DFT results

Mo (110), bare, reaction MoF6 → MoF4* + F* + F* at a full inhibitor layer of trimethoxy(propyl)silane (bound by Si(nPr)(OMe)3 → SiC5H13O2* + CH2O* + ½ H2; 2.0 per nm²), 1.54 nm² supercell, gas pressure 10 Pa; transition-state theory on optB88-vdW//r2SCAN+rVV10 (remark: not checked against measurements; from a constrained structure, not a true saddle; the adsorbed precursor is ionized, so this holds only at about one per cell; the inhibitors move aside, over an unknown barrier; the rate leaves out the wait in a deeper state, so may be far too fast; the top may be a constrained point on the way into the layer; with estimated vibrations); log10 of the rate constant of the reaction from the adsorbed state in s⁻¹ (400 °C): 9.5
O-covered TiN(111) (1 ML O in the sites the next N layer would occupy), 1/3 of the O carrying H, reaction O-H* + Ru(cymene)(chd) → O-Ru(chd)(cymene·H)* (Ru(cymene)(chd) = (1,3-cyclohexadiene)(p-cymene)ruthenium), 0.93 nm² supercell, gas pressure 10 Pa; transition-state theory on rev-vdW-DF2//r2SCAN+rVV10 (remark: this method missed its lab check on sticking probabilities; crowded by its periodic images; from a constrained structure, not a true saddle; with estimated vibrations); log10 of the rate constant of the reaction from the adsorbed state in s⁻¹ (250 °C): 1.0
amorphous WO3 with 4.1 OH per nm² (a model of tungsten's native oxide), carrying the product of O-H* + Ru(EtCp)(dmpd) → O-Ru(EtCp)* + Hdmpd, reaction Ru(EtCp)* + H2 → RuH(EtCp)* + H* (with that H on an atom that held the fragment), 1.46 nm² supercell, gas pressure 10 Pa; transition-state theory on HSE06-D3(BJ)//r2SCAN+rVV10 (remark: not checked against measurements; its electronic state is in doubt; one patch of a glass that a learned potential made; the adsorbed and transition states count from slightly different forms of the surface; the precursor's own reaction is doubtful; the reference surface relaxed to a lower form); log10 of the rate constant of the reaction from the adsorbed state in s⁻¹ (250 °C): -0.5
OH-terminated a-MoO$_3$ (4.1 OH/nm²) as a model for molybdenum native oxide, reaction O-H* + Ru(EtCp)(NC4H4) → O-Ru(NC4H4)* + EtCpH (Ru(EtCp)(NC4H4) = (ethylcyclopentadienyl)(pyrrolyl)ruthenium), 1.46 nm² supercell, gas pressure 10 Pa; transition-state theory on HSE06-D3(BJ)//r2SCAN+rVV10 (remark: r2SCAN+rVV10 missed its lab check on sticking probabilities; one patch of a glass that a learned potential made); log10 of the rate constant of the reaction from the adsorbed state in s⁻¹ (250 °C): -1.2
amorphous SiO2 with 4.1 OH per nm², reaction [C2H3O2]* + Ru(acac)3 → acac* + [C2H3O2]Ru(acac)2 (Ru(acac)3 = tris(acetylacetonato)ruthenium) at a full inhibitor layer of acetic acid (bound by AcOH + OH* → C2H3O2* + H2O; 3.4 per nm²), less one molecule per cell,, 1.45 nm² cell, gas at 10 Pa; transition-state theory on HSE06-D3(BJ)//r2SCAN+rVV10 (remark: not checked against measurements; crowded by its periodic images; one patch of a glass that a learned potential made; the slab has a lower form; with estimated vibrations); log10 of the rate constant of the reaction from the adsorbed state in s⁻¹ (250 °C): -11.9
Ru (0001), bare, reaction Ru(tmm)(CO)3 → Ru(tmm)(CO)2* + CO* (Ru(tmm)(CO)3 = tricarbonyl(trimethylenemethane)ruthenium) at a full inhibitor layer of 1,3-diisopropylimidazol-2-ylidene (bound by IiPr → C9H15N2* + ½ H2; 1.9 per nm²), less one molecule per cell,, 1.57 nm² supercell, gas pressure 10 Pa; transition-state theory on rev-vdW-DF2//r2SCAN+rVV10 (remark: not checked against measurements; a higher saddle may lie on the way; with estimated vibrations); log10 of the rate constant of the reaction from the adsorbed state in s⁻¹ (250 °C): 12.1
N-MoO$_2$Br* on AlN(0001) (surface Al terminated by 75% NH$_2$ and 25% NH$_3$), formed by reaction of MoO$_2$Br$_2$ with N-H* and elimination of HBr, reaction MoO2Br* + H2 → MoHOBr(OH)*, 1.00 nm² supercell, gas pressure 10 Pa; transition-state theory on HSE06-D3(BJ)//r2SCAN+rVV10 (remark: not checked against measurements; the adsorbed and transition states count from slightly different forms of the surface; the polar slab has an unscreened field; the precursor's own reaction is doubtful; the reference surface relaxed to a lower form; with estimated vibrations); log10 of the rate constant of the reaction from the adsorbed state in s⁻¹ (250 °C): -2.8
Cu (111), bare, reaction HfI4 → HfI3* + I* at a full inhibitor layer of butylphosphonic acid (bound by BuPO3H2 → PC4H10O3* + ½ H2; 5.4 per nm²), less one molecule per cell,, 1.48 nm² supercell, gas pressure 10 Pa; transition-state theory on optB88-vdW//r2SCAN+rVV10 (remark: not checked against measurements; a lower path may exist; from a constrained structure, not a true saddle; the inhibitors move aside, over an unknown barrier; the reference layer relaxed to a lower form; the top may be a constrained point on the way into the layer; with estimated vibrations); log10 of the rate constant of the reaction from the adsorbed state in s⁻¹ (250 °C): -11.5
Si(100)-(2×1), with one NH2 and one H on each dimer, and every NH2 on the same side of the row, reaction [C4H9S]* + MoCl5 → Cl* + [C4H9S]MoCl4 at a full inhibitor layer of butanethiol (bound by BuSH + NH2* → C4H9S* + NH3; 3.4 per nm²), 1.18 nm² cell, gas at 10 Pa; transition-state theory on rev-vdW-DF2//r2SCAN+rVV10 (remark: not checked against measurements; with estimated vibrations); log10 of the rate constant of the reaction from the adsorbed state in s⁻¹ (400 °C): 3.0
amorphous HfO$_2$ surface bearing 6.7 OH groups per nm², reaction [C4H9S]* + InMe3 → Me* + [C4H9S]InMe2 (InMe3 = trimethylindium) at a full inhibitor layer of butanethiol (bound by BuSH + OH* → C4H9S* + H2O; 3.3 per nm²), 1.19 nm² supercell, gas pressure 10 Pa; transition-state theory on optB88-vdW//r2SCAN+rVV10 (remark: not checked against measurements; from a constrained structure, not a true saddle; one patch of a glass that a learned potential made; the products lie above the transition state; with estimated vibrations); log10 of the rate constant of the reaction from the adsorbed state in s⁻¹ (250 °C): 4.4
wurtzite CoO(0001) with 5.7 bridging OH per nm² (a model of cobalt's native oxide), reaction O-[C6H11]* + Ru(EtCp)2 → O-Ru(EtCp)* + [C6H11]EtCp (Ru(EtCp)2 = bis(ethylcyclopentadienyl)ruthenium) at a full inhibitor layer of 3-hexyne (bound by hexyne + H* → C6H11*; 2.8 per nm²), 1.40 nm² cell, gas at 10 Pa; transition-state theory on optB88-vdW//r2SCAN+rVV10 (remark: not checked against measurements; from a constrained structure, not a true saddle; this method nearly closes the oxide's gap; with estimated vibrations); log10 of the rate constant of the reaction from the adsorbed state in s⁻¹ (250 °C): -47.3
clean C54-TiSi$_2$(001), reaction [C2H5O]* + Hf(NMe2)4 → NMe2* + [C2H5O]Hf(NMe2)3 (Hf(NMe2)4 = tetrakis(dimethylamido)hafnium) at a full inhibitor layer of ethanol (bound by EtOH → C2H5O* + H*; 5.1 per nm²), less one molecule per cell,, 1.57 nm² supercell, gas pressure 10 Pa; transition-state theory on optB88-vdW//r2SCAN+rVV10 (remark: not checked against measurements; a lower path may exist; from a constrained structure, not a true saddle; the slab has a lower form; with estimated vibrations); log10 of the rate constant of the reaction from the adsorbed state in s⁻¹ (250 °C): -7.6
bare Rh(111), reaction MoCl5 → MoCl4* + Cl* at a full inhibitor layer of aniline (bound by aniline → C6H6N* + ½ H2; 3.0 per nm²), less one molecule per cell,, 0.99 nm² cell, gas at 10 Pa; transition-state theory on optB88-vdW//r2SCAN+rVV10 (remark: not checked against measurements; its electronic state is in doubt; other bonds change too; r2SCAN+rVV10's magnetism here may be an artefact; the inhibitors move aside, over an unknown barrier; with estimated vibrations); log10 of the rate constant of the reaction from the adsorbed state in s⁻¹ (400 °C): 13.1
Co (0001), bare, reaction Hf(NMe2)4 → C8H23HfN4* + H* (by C-H scission; Hf(NMe2)4 = tetrakis(dimethylamido)hafnium) at a full inhibitor layer of butylphosphonic acid (bound by BuPO3H2 → PC4H10O3* + ½ H2; 5.4 per nm²), 1.47 nm² supercell, gas pressure 10 Pa; transition-state theory on optB88-vdW//r2SCAN+rVV10 (remark: not checked against measurements; a surface atom is drawn up, over an unknown barrier; from a constrained structure, not a true saddle; with estimated vibrations); log10 of the rate constant of the reaction from the adsorbed state in s⁻¹ (250 °C): -54.0
W (110), bare, reaction W-[C4H11Si]* + HfCl4 → W-HfCl3* + [C4H11Si]Cl at a full inhibitor layer of butylsilane (bound by SiH3(nBu) → SiC4H11* + ½ H2; 4.7 per nm²), 1.48 nm² supercell, gas pressure 10 Pa; transition-state theory on rev-vdW-DF2//r2SCAN+rVV10 (remark: not checked against measurements; from a constrained structure, not a true saddle; with estimated vibrations); log10 of the rate constant of the reaction from the adsorbed state in s⁻¹ (250 °C): -17.2
bare cubic TaN(100), distorted, reaction Mo(C6H6)2 → C12H11Mo* + H* (by C-H scission, on the surface's metal atoms), 1.54 nm² cell, gas at 10 Pa; transition-state theory on rev-vdW-DF2//r2SCAN+rVV10 (remark: this method missed its lab check on sticking probabilities; a lower, reacted state exists; a structure isn't fully relaxed; its electronic state is in doubt; the ideal slab's distortion is peculiar to this cell; the saddle may be that of another motion; with estimated vibrations); log10 of the rate constant of the reaction from the adsorbed state in s⁻¹ (250 °C): -4.4
hydroxylated wurtzite ZnO(0001), with 5.6 bridging OH per nm², reaction Ru(tmm)(CO)3 → Ru(tmm)(CO)2* + CO (Ru(tmm)(CO)3 = tricarbonyl(trimethylenemethane)ruthenium) at a full inhibitor layer of (dimethylamino)trimethylsilane (bound by SiMe3(NMe2) + H* → SiC3H9* + C2H7N; 2.8 per nm²), less one molecule per cell,, 1.44 nm² cell, gas at 10 Pa; transition-state theory on optB88-vdW//r2SCAN+rVV10 (remark: not checked against measurements; from a constrained structure, not a true saddle; the polar slab has an unscreened field; with estimated vibrations); log10 of the rate constant of the reaction from the adsorbed state in s⁻¹ (250 °C): -3.9
β-Si3N4(0001) with 6.0 OH and 6.0 NH per nm², carrying the product of O-H* + RuCpEt(CO)2 → O-Ru(C5H5)(CO)2* + C2H6, reaction Ru(C5H5)(CO)2* + H2 → RuH(CO)2* + CpH, 1.50 nm² supercell, gas pressure 10 Pa; transition-state theory on ωB97M-V//r2SCAN+rVV10 (remark: not checked against measurements; a lower path may exist; the slab has a lower form; with estimated vibrations); log10 of the rate constant of the reaction from the adsorbed state in s⁻¹ (250 °C): -9.6
bare TiC(100), reaction Hf(NMe2)4 → C8H23HfN4* + H* (by C-H scission; Hf(NMe2)4 = tetrakis(dimethylamido)hafnium) at a full inhibitor layer of butanethiol (bound by BuSH → C4H9S* + H*; 2.5 per nm²), 1.21 nm² cell, gas at 10 Pa; transition-state theory on optB88-vdW//r2SCAN+rVV10 (remark: not checked against measurements; an unconfirmed saddle; with estimated vibrations); log10 of the rate constant of the reaction from the adsorbed state in s⁻¹ (250 °C): 0.2
unpassivated (010)-oriented NiSi (Pnma axes, with b the smallest lattice constant), reaction Hf(NMe2)4 → C8H23HfN4* + H* (by C-H scission; Hf(NMe2)4 = tetrakis(dimethylamido)hafnium) at a full inhibitor layer of aniline (bound by aniline → C6H6N* + H*; 2.7 per nm²), less one molecule per cell,, 1.13 nm² supercell, gas pressure 10 Pa; transition-state theory on optB88-vdW//r2SCAN+rVV10 (remark: not checked against measurements; an unconfirmed saddle; the slab has a lower form; with estimated vibrations); log10 of the rate constant of the reaction from the adsorbed state in s⁻¹ (250 °C): -6.2